formula, symmetry, method, bulk modulus [GPa]
SrLaIn, P63/mmc, DFT-PBEsol, 36
HfPtGa6, R-3m, DFT-HSE06, 96
H4Hg2N2BrCl, Pmm2, rev-vdW-DF2, 33
TiSi3O8, Immm, MACE-MPA-0 (machine-learned potential), 257
Mg2CdY3Cu3, Amm2, PET-MAD-S 1.6 (machine-learned potential), 57
In5Ga3Te2Se6, Cm, PET-OMAD-S+D3(BJ) (machine-learned potential), 34
Li2BaSiSSe3, Cm, DFT-r2SCAN, 39
HfZr3W4Ag4, I4mm, PET-OMat-S (machine-learned potential), 137
CaNiRuGe2, I-4m2, MACE-MPA-0 (machine-learned potential), 90
RbCdInBr6, P312, MACE-MPA-0+D3(BJ) (machine-learned potential), 13
CsKS2, Imm2, DFT-PBEsol, 14
Cd4Sn3GeAs8, C2, PET-MAD-S 1.6 (machine-learned potential), 55
La3YBi4, Cmmm, PET-OMat-S (machine-learned potential), 47
Sc3InGa4O12, C2/m, MACE-MPA-0 (machine-learned potential), 167
Pt3S2Se2Te2, Cm, DFT-PBEsol, 61
KCrTe2, R-3m, MACE-MPA-0 (machine-learned potential), 29
HfRhSi, Pnma, DFT-PBEsol, 205
BaSrNiF6, P3m1, DFT-r2SCAN, 85
CaMgBi, I4/mmm, PET-OMat-S (machine-learned potential), 36
CrMoRu6, P-6m2, SevenNet-l3i5 (machine-learned potential), 294
Zr4VCN4, I4mm, DFT-PBEsol, 252
Ru5GeSi4, P4/mmm, DFT-PBEsol, 269
Au4Ag4Sn, I4/mmm, DFT-PBEsol, 131
Fr2Li2ZnHgSe4, C222, PET-MAD-S 1.6 (machine-learned potential), 25
shandite-type Rh3In2S2, -, DFT-PBEsol, 116
Zr2TeSe, Amm2, DFT-PBEsol, 115
chalcopyrite AgAlS2, -, DFT-PBEsol, 75
CoNiCu2, R-3m, DFT-PBEsol, 200
Ir2In5, C2/c, DFT-PBEsol, 107
CsRbBrI, P4/mmm, DFT-PBEsol, 11
Li6Zn5Sn, Immm, DFT-r2SCAN, 38
SbGaO2S, P4mm, DFT-PBEsol, 107